First-principles data

| formula | space group | case | method | remark | result | experiment |
|---|---|---|---|---|---|---|
| zinc-blende MgSe | - | - | vdW-DF | - | ΔE$_{f}$ -1.4 eV/atom | MgSe (phase not stated): formation enthalpy -65.2 kcal/mol (298 K) |
| tetragonal LaSiGeTaO$_{8}$ (100) | I$\bar{4}$m2 | 6.9 Å thick film | HSE06@PBE | - | E$_{vac}$ − E$_{CBM}$ 3.4 eV | - |
| tetragonal ordered Ga$_{0.5}$Al$_{0.5}$P | P$\bar{4}$m2 | - | PET-OMat-S+D3(BJ) (machine-learned potential) | - | V/N 20 Å³/atom | - |
| hexagonal Ag$_{4}$BC$_{3}$ | P$\bar{6}$m2 | - | LAK | - | mean density of states in a window of roughly ±0.4 eV centred on E$_{F}$ 0.248 states/eV per atom | - |
| WVS2Te2 | P3m1 | Bi substituting for Te (next to 3 V), 1 in 8 | WC | doubtful: it includes the strain energy of another functional's geometry | substitution energy E$_{sub}$ 0.8 eV | - |
| trigonal HfZrSe$_{3}$Te | P3m1 | neutral Hf vacancy, calculated in a cell of 24 atoms | vdW-DF-C09 | - | mean density of states in a window of roughly ±0.4 eV centred on E$_{F}$ 0.276 states/eV per atom | - |
| Hg2PBr | R3m | sheet, 2 layers | PBE+D3(BJ) | - | mean density of states in a window of roughly ±0.2 eV centred on E$_{F}$ 0.134 states/eV per atom | - |
| orthorhombic Ta$_{2}$NbSi$_{6}$ (001) | C222 | 13.1 Å thick film | DFT-PBEsol | - | work function Φ 4.2 eV | - |
| orthorhombic FeNi$_{3}$B$_{2}$ (110) | Fmm2 | 5.4 Å thick film | PET-OMat-S (machine-learned potential) | not the ground state | surface formation energy 2.4 J m-2 | - |
| WReO$_{4}$ | - | 2D slab | DFT-PBEsol | - | mean density of states in a window of roughly ±0.4 eV centred on E$_{F}$ 0.383 states/eV per atom | - |
| ZrPdNi2Si4 | Pm | - | DFT-PBEsol | - | V/N 14 Å³/atom | - |
| Fe | Fm-3m | (001) surface, 15.3 Å film | DFT-r2SCAN | doubtful | mean density of states in a window of roughly ±0.2 eV centred on E$_{F}$ 1.786 states/eV per atom | - |
| monoclinic Y$_{2}$BNBr$_{2}$ | Cm | 2D slab, 2 ML | PBE+D3(BJ) | - | mean density of states in a window of roughly ±0.2 eV centred on E$_{F}$ 0.340 states/eV per atom | - |
| NbCu | P63/mmc | (11-20) surface, 8.0 Å film | MACE-MPA-0 (machine-learned potential) | - | surface formation energy 0.7 J m-2 | - |
| tetragonal ordered Sc$_{0.5}$Al$_{0.5}$N | P4/mmm | - | DFT-PBEsol | - | calculated E$_{g}$^dir 0.620 eV | - |
| orthorhombic W$_{2}$Mo (010) | Fmmm | 11.1 Å thick film | DFT-PBEsol | - | mean density of states in a window of roughly ±0.2 eV centred on E$_{F}$ 0.713 states/eV per atom | - |
| monoclinic ordered InSe$_{0.5}$S$_{0.5}$ | Cm | 2D slab, 3 ML | HSE06@PBE | - | calculated E$_{g}$^dir 2.381 eV | - |
| fcc Pd (001) | - | 9.8 Å thick film | DFT-r2SCAN | - | mean density of states in a window of roughly ±0.2 eV centred on E$_{F}$ 1.942 states/eV per atom | - |
| Si3C2Ge | C2 | - | DFT-PBE | - | lattice parameter along the a axis 10.73 angstrom; unit-cell edge length b 4.771 angstrom; length of lattice vector c 6.796 angstrom | - |
| trigonal InGaAsSb (11$\bar{2}$0) | P3m1 | 4.3 Å thick film | DFT-PBEsol | - | nearest-neighbor distance averaged over all atoms 2.516 angstrom; vertical distance between the film's topmost and bottommost nuclei 3.149 angstrom; closest atom–atom distance 2.420 angstrom | - |
| TiVSi4 | Amm2 | (010) surface, 5.2 Å film | PET-OMat-S (machine-learned potential) | - | surface formation energy 1.9 J m-2 | - |
| tetragonal ordered In$_{0.5}$Ga$_{0.5}$Se | P4/mmm | P replacing Se (next to 4 Ga and 2 In), sublattice concentration 1/16 | DFT-PBE | - | lattice parameter along the a axis 4.092 angstrom; length of lattice vector c 5.650 angstrom; ⟨d⟩ from the doped site to its 6 NNs 2.689 angstrom; change in average atomic volume -0.719 % | - |
| monoclinic TiTaGe$_{2}$Si$_{2}$ (100) | C2 | 10.6 Å thick film | DFT-PBEsol | - | surface formation energy 1.9 J m-2 | - |
| Re7B3 | P63mc | neutral Re interstitial, 40-atom cell, B-rich | DFT-PBEsol | - | E$_{f}$ 8.0 eV | - |
| 6R-PbI2 | R-3m | sheet, 1 layer | DFT (LDA) | - | valence band maximum below the vacuum level 6.6 eV | - |
| monoclinic Sb$_{3}$GaSeS$_{3}$Te$_{2}$ | Cm | - | rev-vdW-DF2 | - | V/N 27 Å³/atom | - |
| trigonal In$_{2}$AlSb$_{2}$As (11$\bar{2}$0) | P3m1 | 6.6 Å thick film | r²SCAN+rVV10 | - | E$_{vac}$ − E$_{CBM}$ 4.6 eV | - |
| tetragonal PbSrTi$_{2}$O$_{6}$ | P4mm | Na replacing Sr, sublattice concentration 1/4 | DFT-PBE | - | lattice parameter along the a axis 3.814 angstrom; length of lattice vector c 9.312 angstrom; ⟨d⟩ from the doped site to its 12 NNs 2.892 angstrom; change in average atomic volume 7.304 % | - |
| zuktamrurite (FeP$_{2}$) | - | - | LAK | - | calculated E$_{g}$^dir 1.118 eV | - |
| trigonal InGaAlN$_{3}$ | P3m1 | neutral In-on-Ga antisite, 24-atom supercell, -1.5% in-plane biaxial strain, (0001)-oriented in the ordered crystal's frame | HSE06@PBE | - | calculated widest band gap in the vicinity of the Fermi level 1.786 eV; calculated gap between the highest occupied and lowest unoccupied levels 1.786 eV | - |
| hexagonal close-packed Ni (10$\bar{1}$0) | - | 8.6 Å thick film | DFT-PBE | - | calculated band gap 0.0 eV | bulk Ni (Fm-3m): band gap 0 eV (a metal, no gap) |
| MoS$_{2}$ | - | Sb replacing S in a sheet, Sb doping level: 12.5% | DFT (LDA) | - | calculated widest band gap in the vicinity of the Fermi level 1.397 eV; calculated gap between the highest occupied and lowest unoccupied levels 0.000 eV | - |